Calculated properties

Q: What does RPBE on r²SCAN+rVV10 geometries give for a shorted BaTiO3-based FeCAP (P4mm phase, (001) orientation) with Pt(001) electrodes (17 cation planes thick, ending in BaO, at -3% biaxial strain, fcc Pt strained to fit the film, abrupt single-domain model) (remark: the same calculation in r2SCAN+rVV10 missed its lab check; includes any change in the interface's bonding)?
A: The electron barrier with polarization pointing away from the electrode minus that with it pointing toward the electrode is -0.26 eV.

Task: estimate the RPBE on r²SCAN+rVV10 geometries result for a shorted FeCAP made of (001)-oriented Pca21 Hf0.5Zr0.5O2 and (111)-oriented, titanium-terminated TiN electrodes (8 cation planes thick, ordered alloy, at -1% biaxial strain, rock-salt TiN strained to fit the film, abrupt single-domain model, polarization counted from cubic fluorite) (remark: the same calculation in r2SCAN+rVV10 missed its lab check; includes any change in the interface's bonding).
Answer: electron barrier with polarization pointing away from the electrode minus that with it pointing toward the electrode -0.03 eV